compound; space group; system; method; result
Co2BaSb2; I4/mmm, #139; -; GGA-PBEsol; "density 7.569 g/cm³; mean distance to the nearest neighbour 2.695 Å; lattice constant a 4.377 Å; lattice constant c 11.42 Å; mean distance from the Co site to its 4 nearest neighbours 2.490 Å"
TaV; P4/mmm; 3 + 3 superlattice; r2SCAN meta-GGA; "density 12.20 g/cm³; mean distance to the nearest neighbour 2.703 Å; lattice constant a 3.162 Å; lattice constant c 9.470 Å; mean distance from Ta to its 8 nearest neighbours 2.812 Å; mean distance from V to its 8 nearest neighbours 2.667 Å"